First-principles data

compound  symmetry  case  theory  remark  result
HfIn2O7Si  Cm  -  LDA  doubtful: it includes the strain energy of another functional's geometry  ΔE_f -2.73 eV/atom
Cr4Fe  C2/m  -  r²SCAN  doubtful  bulk modulus B 244 GPa
Ca3Ag2Zn  P4/mmm  (110) surface, 10.2 Å film  MGGAC  -  work function Φ 3.01 eV
W  Pm-3n  Hf substituting for W (12-fold site), 1 in 32  r2SCAN+rVV10  -  density of electronic states g(E) within roughly 0.4 eV on either side of the Fermi level 0.437 states/eV per atom
TiMo3S2Te6  P3m1  Se substituting for Te (site 1 of 6), 1 in 24  rVV10  -  substitution energy -0.91 eV
Au2Ge2Sr  P4/nmm  -  PET-OMat-S (machine-learned potential)  -  bulk modulus B 68 GPa
ordered Sn0.25Si0.75  P1  -  HSE06  -  density ρ 4.019 g/cc; average nearest-neighbor distance 2.413 Å; lattice parameter a 5.897 Å; lattice parameter b 5.938 Å; c 7.185 Å; average bond length from Si to its 4 closest atoms 2.460 Å
(100)-oriented Ba2CaSr6 surface  C2/m  6.2 Å film  PBEsol  -  work function Φ 2.52 eV
Cl3Gd2N  Pbcn  neutral Cl vacancy defect (v(Cl)) (8-fold site), 24-atom cell, from the pure elements  mBEEF  doubtful: it includes the strain energy of another functional's geometry  formation enthalpy 4.22 eV
CaCuO4Pt  Imma  -  PBEsol+SOC  -  maximum local spin moment 0.541 μB; largest orbital moment magnitude on any atom 0.028 μB
(110)-oriented InSn surface  I41/amd  3.4 Å film  PET-OMat-S (machine-learned potential)  -  surface energy σ 0.46 J/m2
rhombohedral BiFeO3  R3c  Be substituting for Bi, 1 in 8  HSE06  -  calculated maximum gap around the Fermi energy 3.058 eV; calculated E_gap (HOMO-LUMO) 0.000 eV; total spin moment m_s of the cell 1 μB; maximum local spin moment 4.125 μB
C2Hf3Sb  P63/mmc  neutral Sb-on-Hf antisite defect (Sb(Hf)) (3-fold site), 48-atom cell, from the pure elements  MACE-MPA-0 (machine-learned potential)  -  formation enthalpy 4.12 eV
CoCs3H6  Fm-3m  -  r²SCAN  -  m_e* 0.58 m₀
CuNiS4  C2/c  isolated sheet, 1 layer  LDA  doubtful: the average over energy may be far from the value at the Fermi level itself, and can even change the other way  density of electronic states g(E) within roughly 0.2 eV on either side of the Fermi level 0.520 states/eV per atom
(110)-oriented NbSc2Zn surface  P4/mmm  8.7 Å film  HSE03  doubtful: it includes the strain energy of another functional's geometry  surface energy σ 1.30 J/m2